Rb8K4AsP3 [Imm2] / PBEsol / energy of mixing from Rb2KAs and Rb2KP in the P63/mmc structure: 0.660 meV/atom